DFT results

Crystal & Space group & Functional & Compression modulus [GPa] \\
\hline
hexagonal CsRb$_{2}$Au$_{3}$Bi$_{2}$ intermetallic & P6$_{3}$/mmc & r2SCAN+rVV10 & 18 \\